1. (110) Pb$_3$SnS$_2$Se$_2$ surface (P4/mmm, no. 123), 6.0-Å-thick slab: PBEsol electron affinity 2.99 eV
2. (11$\bar{2}$0) KScO$_2$ surface (P6$_3$/mmc, no. 194), 4.8-Å-thick slab: HSE06 electron affinity 0.95 eV
3. (110) RbUAuTe$_3$ surface (Cmcm, no. 63), 4.2-Å-thick slab: HISS (remark: doubtful: this k-mesh is coarse for a metal) electron affinity 3.36 eV
4. (110) VSnO$_4$ surface (I4$_1$md, no. 109), 6.9-Å-thick slab: HSE06 (remark: doubtful) electron affinity 5.74 eV
5. (10$\bar{1}$0) ScAl$_5$N$_6$ surface (P31m, no. 157), 4.8-Å-thick slab: r2SCAN electron affinity 3.14 eV
6. PtOF$_2$, Cl substituting for F (ClF) (2-fold site) in a sheet, substitution level 1/16: PBEsol (remark: doubtful: the cell isn't fully relaxed) electron affinity 7.67 eV
7. (100) K$_2$PtSb$_2$ surface (Cmcm, no. 63), 13.8-Å-thick slab: r2SCAN electron affinity 2.29 eV
8. HfS$_2$ (R$\bar{3}$m, no. 166), sheet, thickness of 3 layers: r2SCAN+rVV10 electron affinity 5.24 eV
9. (010) Sc$_2$Te$_3$ surface (P2$_1$/m, no. 11), 4.1-Å-thick slab: HSE12s electron affinity 4.04 eV
10. (100) Cs$_2$OsO$_2$Cl$_4$ surface (I4/mmm, no. 139), 3.6-Å-thick slab: HISS electron affinity 3.18 eV
11. (100) In$_4$AlPSb$_4$ surface (Imm2, no. 44), 4.4-Å-thick slab: r2SCAN electron affinity 3.72 eV
12. (11$\bar{2}$0) SrIrCoO$_6$ surface (P312, no. 149), 5.1-Å-thick slab: PBEsol electron affinity 5.57 eV
13. (010) CdHg$_2$S$_2$Se surface (Cmc2$_1$, no. 36), 3.6-Å-thick slab: N12-SX electron affinity 3.73 eV
14. (11$\bar{2}$0) PbHfO$_3$ surface (R$\bar{3}$, no. 148), 11.3-Å-thick slab: HSE06 electron affinity 2.18 eV
15. (100) Ba$_2$ThS$_6$ surface (P4$_2$/nmc, no. 137), 5.5-Å-thick slab: r2SCAN+SOC electron affinity 2.53 eV
16. (100) CsPbBr$_3$ surface (Cmcm, no. 63), 8.9-Å-thick slab: HISS+SOC electron affinity 3.20 eV
17. RbAgO2 (C2/c), (100) surface, 9.8 Å film: r2SCAN electron affinity 4.72 eV
18. (100) RbNa$_2$SbO$_4$ surface (I$\bar{4}$2m, no. 121), 8.9-Å-thick slab: r2SCAN electron affinity 3.42 eV
19. RbNa5As2 (Immm), (010) surface, 4.5 Å film: r2SCAN+D3(BJ) electron affinity 2.02 eV
20. (001) BiInO$_3$ surface (Pnma, no. 62), 11.2-Å-thick slab: r2SCAN+rVV10 electron affinity 2.68 eV
21. (10$\bar{1}$0) ZnPbF$_6$ surface (R$\bar{3}$, no. 148), 7.6-Å-thick slab: r2SCAN electron affinity 7.85 eV
22. (0001) α-Ga$_2$O$_3$ surface, 6.7-Å-thick slab: PBEsol electron affinity 4.09 eV [lab value: Ga2O3 (β): electron affinity = 4 eV (bulk)]
23. Sr2HfTe4 (Pbam), (010) surface, 13.1 Å film: HSE06 electron affinity 3.43 eV
24. (010) CoAsS surface (Pca2$_1$, no. 29), 11.0-Å-thick slab: PBEsol electron affinity 4.66 eV
25. (100) Cu$_2$HgSiS$_4$ surface (I$\bar{4}$2m, no. 121), 5.4-Å-thick slab: MGGAC electron affinity 4.81 eV
26. NiV2F12 (P-1), sheet, 2 layers: rVV10 electron affinity 7.12 eV
27. (11$\bar{2}$0) Pb$_3$CdSnS$_5$ surface (R3m, no. 160), 8.2-Å-thick slab: r2SCAN electron affinity 3.14 eV
28. Cs2TlVSe4 (I-42m), (100) surface, 12.7 Å film: HISS electron affinity 3.41 eV
29. (010) SrH$_2$PbO$_2$Br$_2$ surface (Cm, no. 8), 10.1-Å-thick slab: LDA electron affinity 2.71 eV
30. ZrBrCl (R3m, no. 160), sheet, 1 monolayer: N12-SX (remark: doubtful) electron affinity 2.73 eV
31. Pt2S3Se, sheet: HISS electron affinity 4.36 eV
32. Mg2Cd3S5 (R-3m), (11-20) surface, 3.8 Å film: r2SCAN electron affinity 3.94 eV